First-principles data

rev-vdW-DF2 run on solid Ti(C5H4Me)2Cl2, molecular crystal, space group Pnma, 4 formula units per primitive cell, hypothetical packing copied from the Hf analogue finished: mean bond length ⟨d(Ti–Cl)⟩ = 2.370 Å, mean bond length ⟨d(Ti–C)⟩ = 2.396 Å, shortest intermolecular C···H distance = 2.67 Å, shortest intermolecular Cl···H distance = 2.77 Å, shortest intermolecular Cl···C distance = 3.54 Å, shortest intermolecular Ti···Cl distance = 4.20 Å
rev-vdW-DF2 run on solid Ti2(C4H11N)4(NtBu)2Cl4 (C4H11N has SMILES CC(C)(C)N), 2 formula units per primitive cell of the P21/c molecular crystal finished: mean bond length ⟨d(Ti–Cl)⟩ = 2.567 Å, mean bond length ⟨d(Ti–N)⟩ = 2.075 Å, smallest intermolecular H–H separation = 2.06 Å, shortest intermolecular Cl···H distance = 2.71 Å, shortest intermolecular C···H distance = 2.80 Å